At the HSE06 level, Pt replacing Ti in Ti₂Ag (I4/mmm, No. 139) (1 in 18) shows an average DOS within approximately ±0.4 eV of the Fermi level of 0.523 states/eV per atom. According to rMS-RPBEl, Bi replacing Si in Mn₃Fe₂Si₃ (P6₃/mcm, No. 193) (16.7% Bi) has an average DOS within approximately ±0.4 eV of the Fermi level of 0.565 states/eV per atom, a DOS spin polarization near E_F of -32.76 %, a total spin moment per cell of 26 μ_B and a largest local spin magnetic moment μ_spin of 3.583 μ_B. At the r2SCAN+rVV10 level, Be substituting for Co in delafossite PdCoO2 (R-3m) (1 in 7) shows an average DOS within approximately ±0.4 eV of the Fermi level of 0.232 states/eV per atom. According to M11-L, rock salt cadmium monoxide (remark: doubtful: the average over energy may be far from the value at the Fermi level itself, and can even change the other way) has an average DOS within approximately ±0.4 eV of the Fermi level of 0.107 states/eV per atom. At the PBEsol level, V substituting for Ti in TiCu5 (F-43m) (1 in 4) (remark: doubtful: the average over energy may be far from the value at the Fermi level itself, and can even change the other way) shows an average DOS within approximately ±0.4 eV of the Fermi level of 0.648 states/eV per atom. According to HSE06, Ge substituting for Si (site 2 of 4) in WSi4C5 (P3m1) (1 in 16) has an average DOS within approximately ±0.4 eV of the Fermi level of 0.136 states/eV per atom. At the LDA level, CaAuGa₆ (P4/mmm, No. 123) shows an average DOS within approximately ±0.4 eV of the Fermi level of 0.288 states/eV per atom. At the r2SCAN+SOC level, BaSrGa2Al2 (P4mm) shows an average DOS within approximately ±0.4 eV of the Fermi level of 0.268 states/eV per atom. At the rev-vdW-DF2 level, Hf7Nb13MoW7C21 (R3) shows an average DOS within approximately ±0.4 eV of the Fermi level of 0.344 states/eV per atom. According to HSE06, Pb replacing Al in ThNiAl (P31m, No. 157) (1 in 9) has an average DOS within approximately ±0.4 eV of the Fermi level of 0.401 states/eV per atom. According to PBEsol, Mg replacing Ag in HfPd₆Ag (P4/mmm, No. 123) (1 in 4) has an average DOS within approximately ±0.4 eV of the Fermi level of 0.781 states/eV per atom. According to OFR2, Sc substituting for Ti in TiMoMn4 (F-43m) (1 in 4) has an average DOS within approximately ±0.4 eV of the Fermi level of 1.409 states/eV per atom. According to LDA, P replacing O in copper monoxide (CuO) (P4₂/mmc, No. 131) (5% P) has an average DOS within approximately ±0.4 eV of the Fermi level of 0.500 states/eV per atom. At the BEEF-vdW level, Ta₄Mn₅NbNi₂ (C2/m, No. 12) shows an average DOS within approximately ±0.4 eV of the Fermi level of 1.078 states/eV per atom. At the r2SCAN level, the neutral Sc vacancy in CaScSb (P4/nmm, No. 129) (24-atom cell) shows an average DOS within approximately ±0.4 eV of the Fermi level of 0.817 states/eV per atom. According to r2SCAN+rVV10, a neutral Ti-on-Zn antisite in Sc₂TiZnN (P4/mmm, No. 123) (30-atom cell) has an average DOS within approximately ±0.4 eV of the Fermi level of 0.654 states/eV per atom. At the optPBE-vdW level, the neutral N vacancy (4-fold site) in PdNi₃N (Cm, No. 8) (30-atom cell) (remark: doubtful: the average over energy may be far from the value at the Fermi level itself, and can even change the other way) shows an average DOS within approximately ±0.4 eV of the Fermi level of 1.326 states/eV per atom. According to r2SCAN, TaCo4Cu (F-43m) has an average DOS within approximately ±0.4 eV of the Fermi level of 0.935 states/eV per atom, a DOS spin polarization near E_F of -51.17 % and a largest local spin magnetic moment μ_spin of 1.668 μ_B. According to OFR2, Se replacing N (next to 1 Hf and 5 Ti) in HfTi₂VN₄ (P4mm, No. 99) (1 in 16) has an average DOS within approximately ±0.4 eV of the Fermi level of 0.466 states/eV per atom, a DOS spin polarization near E_F of 20.94 %, a total spin moment per cell of 6.536 μ_B and a largest local spin magnetic moment μ_spin of 1.498 μ_B. According to BEEF-vdW, Ag replacing Pd (site 1 of 3) in La₂Pd₄As₃P (P4̄m2, No. 115) (1 in 16) has an average DOS within approximately ±0.4 eV of the Fermi level of 0.396 states/eV per atom. At the GFN1-xTB (tight binding) level, Ta replacing Nb in 3R-niobium(IV) selenide (R3m, No. 160) (25% Ta) (remark: doubtful: the cells may differ in a second way, such as a distortion that only some of them made, so their differences needn't come from the stated change) shows an average DOS within approximately ±0.4 eV of the Fermi level of 1.052 states/eV per atom. According to optB88-vdW, Hf substituting for Ni in L12 Ni3Fe (Pm-3m) (1 in 24) has an average DOS within approximately ±0.4 eV of the Fermi level of 0.904 states/eV per atom, a DOS spin polarization near E_F of -57.00 % and a largest local spin magnetic moment μ_spin of 2.768 μ_B. According to PBEsol, Ga replacing Cu in Cu₃AsS₄ (P4̄3m, No. 215) (1 in 12) has an average DOS within approximately ±0.4 eV of the Fermi level of 0.365 states/eV per atom. According to PBEsol, Ag substituting for Au (next to 8 Au and 4 Nb) in NbAu3 (P4/mmm) (1 in 24) has an average DOS within approximately ±0.4 eV of the Fermi level of 0.540 states/eV per atom. At the HSE06 level, Pb replacing Sn (8-fold site) in In₅Ga₂Sn₄ (C2/m, No. 12) (1 in 12) (remark: doubtful) shows an average DOS within approximately ±0.4 eV of the Fermi level of 0.401 states/eV per atom. At the LDA level, Zn substituting for Ni in Y2NiGe3 (P6/mmm) (1 in 4) shows an average DOS within approximately ±0.4 eV of the Fermi level of 0.384 states/eV per atom. At the PBEsol level, CaNb₂Ru₃ (P4/mmm, No. 123) shows an average DOS within approximately ±0.4 eV of the Fermi level of 0.642 states/eV per atom. At the vdW-DF level, Hf substituting for Zr (7-fold site) in Zr5Sb4 (P63/mcm) (5% Hf) shows an average DOS within approximately ±0.4 eV of the Fermi level of 0.600 states/eV per atom. According to vdW-DF, VMoPtNi (Pmmm, No. 47) has an average DOS within approximately ±0.4 eV of the Fermi level of 0.895 states/eV per atom. At the rVV10 level, As substituting for S (site 3 of 3) in Ti2Pt2S3Se5 (Pm) (1 in 6) shows an average DOS within approximately ±0.4 eV of the Fermi level of 0.433 states/eV per atom. According to PBEsol, P replacing Sb (site 5 of 5) in ordered GaAs₀.₃₇₅Sb₀.₆₂₅ (P1, No. 1) (1 in 10) has an average DOS within approximately ±0.4 eV of the Fermi level of 0.048 states/eV per atom. According to PBEsol, the neutral As vacancy in ScNi₄As₂ (P4₂/mnm, No. 136) (28-atom cell) has an average DOS within approximately ±0.4 eV of the Fermi level of 0.798 states/eV per atom.